## Sr₃Co₃N₅ (P1̄)
r²SCAN results
dNN(Co–N): 1.84 Å
dNN(Sr–N): 2.46 Å

## ordered Hf₀.₃₇₅Zr₀.₆₂₅N (R3̄m)
r²SCAN results
dNN(Hf–N): 2.25 Å
dNN(Zr–N): 2.28 Å

## Nb₂PdSi₂ (C2/m)
r²SCAN results
smallest silicon–silicon separation d_min: 2.33 Å
dNN(Pd–Si): 2.35 Å
dNN(Nb–Si): 2.62 Å

## ThCoGeN (P4/nmm)
r²SCAN results
dNN(Co–Ge): 2.34 Å
dNN(Th–N): 2.34 Å

## K3NaZr2Te6 (C2/m)
r2SCAN+rVV10 results
dNN(Zr–Te): 2.93 Å
dNN(Na–Te): 3.15 Å
dNN(K–Te): 3.35 Å

## AuScS₂ (C2/m)
r²SCAN results
dNN(Au–S): 2.30 Å
dNN(Sc–S): 2.58 Å

## KBaGdMo₃O₁₂ (C2)
r²SCAN results
dNN(Mo–O): 1.74 Å
dNN(Gd–O): 2.34 Å
dNN(Ba–O): 2.68 Å
dNN(K–O): 2.71 Å

## CsCe₂Te₆ (Amm2)
r2SCAN+rVV10 results
smallest tellurium–tellurium separation d_min: 2.89 Å
dNN(Ce–Te): 3.11 Å
dNN(Cs–Te): 3.84 Å

## Cr2ZnN (R3m)
r²SCAN results
dNN(Cr–N): 2.01 Å
dNN(Cr–Zn): 2.71 Å

## C₁₄H₁₅N₃O₃ (P1̄)
r2SCAN+rVV10 results
dNN(H–O): 0.97 Å
dNN(H–N): 1.03 Å
dNN(C–H): 1.08 Å
dNN(C–O): 1.24 Å
dNN(C–N): 1.30 Å
smallest carbon–carbon separation d_min: 1.38 Å

## LaNi₄Al₆ (P6̄m2)
r²SCAN results
dNN(Ni–Al): 2.40 Å
dNN(La–Al): 3.15 Å

## Nb₅Mo₄Ru (P4/mmm)
r²SCAN results
dNN(Nb–Mo): 2.76 Å
dNN(Nb–Ru): 2.78 Å

## Cr₂Rh₃Pt₄ (C2/m)
r²SCAN results
dNN(Cr–Rh): 2.64 Å
dNN(Rh–Pt): 2.70 Å
smallest platinum–platinum separation d_min: 2.71 Å

## CaMgAu₄Sn₂ (R3̄m)
r²SCAN results
dNN(Mg–Au): 2.77 Å
dNN(Au–Sn): 2.80 Å
dNN(Ca–Au): 3.14 Å

## NbPd₈Zn₂ (C2/m)
r²SCAN results
dNN(Pd–Zn): 2.60 Å
dNN(Nb–Pd): 2.69 Å

## Sr₃Ni₄Ga₄ (I4̄3m)
r²SCAN results
dNN(Ni–Ga): 2.41 Å
dNN(Sr–Ga): 3.09 Å